zinc-blende AlAs (F-43m), -0.75% biaxial strain in the (001) plane
functional: GGA-PBEsol
bulk modulus: 74 GPa
measured: unstrained AlAs (zincblende, F-43m): bulk modulus 77 GPa

GaAlLi2Te4 (No. 82)
functional: PET-OMAD-S (machine-learned potential)
bulk modulus: 28 GPa